When a neutral Li-on-Ge antisite in Li2CdGeS4 (Pmn21) (32-atom cell, from the pure elements) is calculated with LDA (remark: doubtful: it includes the strain energy of another functional's geometry), the energy of formation is 2.84 eV. We ran optPBE-vdW on a substitutional Ti impurity at the Zr site (6-fold site) in Fe1 Sb5 Zr10 (C2) (1 in 20) and found that its N(E) within ~0.4 eV of EF is 0.862 states/eV per atom, its spin polarization near the Fermi level is 0.47 %, its total spin moment ms of the cell is 2.823 μ_B and its maximum atom-resolved spin moment is 1.484 μ_B. We ran HSE06 on CdO (P63mc) and found that its theoretical widest DOS gap near the Fermi level EF is 1.056 eV and its theoretical E_LUMO − E_HOMO is 1.056 eV. Experimentally, CdO (Fm-3m) has an optical gap of 2.2 eV. When CaMnRuGe2 (I-4m2) is calculated with r2SCAN, the net magnetization is 0.58 μB per atom. When Co1 Hf3 Nb3 Sb2 (P-62m) is calculated with OFR2, the mean atomic volume is 18.8 Å3/atom. When Al5 Mn1(10-10) surface (P6322) (8.2 Å film) is calculated with PBEsol (remark: doubtful), the avg. NN distance rNN is 2.539 Å, the slab thickness between the outermost nuclei is 7.062 Å and the minimum interatomic distance is 2.389 Å. When Ag1 Pt5(110) surface (P4/mmm) (7.8 Å film) is calculated with PBEsol, the surface energy is 2.07 J m-2. When Au1 Ca1 Sr2(010) surface (Pnma) (10.3 Å film) is calculated with r2SCAN+SOC (remark: doubtful: it includes the strain energy of another functional's geometry), the surface energy is 0.44 J m-2. We ran HSE06+D3(BJ) on a sheet of ZrTiSnS6 (R3) (2 layers) (remark: doubtful: the cells may differ in a second way, such as a distortion that only some of them made, so their differences needn't come from the stated change) and found that its theoretical band gap is 1.32 eV. When a neutral Cu monovacancy in Cu2 Pt1 Rh1 (P4/mmm) (32-atom cell) is calculated with r2SCAN, the N(E) within ~0.4 eV of EF is 1.347 states/eV per atom. When a neutral W monovacancy (site 1 of 8) in Nb1 Ta3 W8 (P3m1) (36-atom cell, from the pure elements) is calculated with PBEsol, the energy of formation is 4.19 eV. We ran HSE06 on a substitutional Ba impurity at the Rb site in B1 Rb1 S3 (P21/c) (1 in 8) and found that its substitution energy is -0.69 eV. We ran HSE06 on the (100) surface of Sr2MgZnBi4 (I-4m2) (6.8 Å film) and found that its work function φ is 4.18 eV. When Hf5 S1 Se8 Te1 (Cm) is calculated with r2SCAN+rVV10, the E_form is -1.52 eV atom⁻¹. When a neutral In interstitial in Hf9 In2 Ti1 (P4/mmm) (24-atom cell, from the pure elements) is calculated with r2SCAN, the energy of formation is 2.62 eV. When the (110) surface of TiFeIrGa (F-43m) (4.2 Å film) is calculated with r2SCAN (remark: doubtful), the work function φ is 4.44 eV.